Calculated properties

orthorhombic Ca4Au3Al in Pmm2, #25 by r2SCAN meta-GGA => 11 component of the elastic stiffness tensor in Voigt notation 52.2 GPa, 12 component of the elastic stiffness tensor in Voigt notation 40.4 GPa, 13 component of the elastic stiffness tensor in Voigt notation 33.5 GPa, 22 component of the elastic stiffness tensor in Voigt notation 72.5 GPa, 23 component of the elastic stiffness tensor in Voigt notation 42.0 GPa, 33 component of the elastic stiffness tensor in Voigt notation 73.1 GPa
cubic V6CrAl in Pm-3, #200 by r2SCAN meta-GGA => 11 component of the elastic stiffness tensor in Voigt notation 290 GPa, 12 component of the elastic stiffness tensor in Voigt notation 105 GPa, 44 component of the elastic stiffness tensor in Voigt notation 70.8 GPa
orthorhombic Ba2Sc2O5 in Pnma, #62 by r2SCAN meta-GGA => 11 component of the elastic stiffness tensor in Voigt notation 183 GPa, 12 component of the elastic stiffness tensor in Voigt notation 79.3 GPa, 13 component of the elastic stiffness tensor in Voigt notation 56.5 GPa, 22 component of the elastic stiffness tensor in Voigt notation 158 GPa, 23 component of the elastic stiffness tensor in Voigt notation 89.7 GPa, 33 component of the elastic stiffness tensor in Voigt notation 177 GPa
Cu2SnSe2S in Cmc21 by r2SCAN meta-GGA => 11 component of the elastic stiffness tensor in Voigt notation 108 GPa, 12 component of the elastic stiffness tensor in Voigt notation 50.1 GPa, 13 component of the elastic stiffness tensor in Voigt notation 37.7 GPa, 22 component of the elastic stiffness tensor in Voigt notation 102 GPa, 23 component of the elastic stiffness tensor in Voigt notation 39.4 GPa, 33 component of the elastic stiffness tensor in Voigt notation 125 GPa
tetragonal C16H40Br6Mg4O5 in I-4, #82 by r2SCAN+rVV10 => 16 component of the elastic stiffness tensor in Voigt notation 0.3 GPa
rhombohedral Y8CAs3Se4 in R-3m, #166 by r2SCAN meta-GGA => 11 component of the elastic stiffness tensor in Voigt notation 161 GPa, 12 component of the elastic stiffness tensor in Voigt notation 42.9 GPa, 13 component of the elastic stiffness tensor in Voigt notation 54.2 GPa, 33 component of the elastic stiffness tensor in Voigt notation 141 GPa, 44 component of the elastic stiffness tensor in Voigt notation 67.4 GPa, 14 component of the elastic stiffness tensor in Voigt notation -17.3 GPa
monoclinic HfNb5C4 in C2/m, #12 by r2SCAN meta-GGA => 46 component of the elastic stiffness tensor in Voigt notation -26.4 GPa
SrNb2O6 in Pbam by r2SCAN meta-GGA => 44 component of the elastic stiffness tensor in Voigt notation 54.0 GPa, 55 component of the elastic stiffness tensor in Voigt notation 73.6 GPa, 66 component of the elastic stiffness tensor in Voigt notation 66.6 GPa
Cu(SCN)2 in P-1 by r2SCAN+rVV10 => 45 component of the elastic stiffness tensor in Voigt notation -0.8 GPa, 46 component of the elastic stiffness tensor in Voigt notation 2.0 GPa, 56 component of the elastic stiffness tensor in Voigt notation -1.3 GPa
orthorhombic Li2TaO3 in Fddd, #70 by r2SCAN meta-GGA => 11 component of the elastic stiffness tensor in Voigt notation 222 GPa, 12 component of the elastic stiffness tensor in Voigt notation 86.6 GPa, 13 component of the elastic stiffness tensor in Voigt notation 57.0 GPa, 22 component of the elastic stiffness tensor in Voigt notation 144 GPa, 23 component of the elastic stiffness tensor in Voigt notation 90.7 GPa, 33 component of the elastic stiffness tensor in Voigt notation 286 GPa
monoclinic AgCuZrTe3 in C2/m, #12 by r2SCAN+rVV10 => 46 component of the elastic stiffness tensor in Voigt notation 2.6 GPa
triclinic CaCr(CO3)2 in P-1, #2 by r2SCAN+U => 24 component of the elastic stiffness tensor in Voigt notation -3.2 GPa, 25 component of the elastic stiffness tensor in Voigt notation -13.5 GPa, 26 component of the elastic stiffness tensor in Voigt notation 6.7 GPa, 34 component of the elastic stiffness tensor in Voigt notation -12.8 GPa, 35 component of the elastic stiffness tensor in Voigt notation -6.2 GPa, 36 component of the elastic stiffness tensor in Voigt notation 3.1 GPa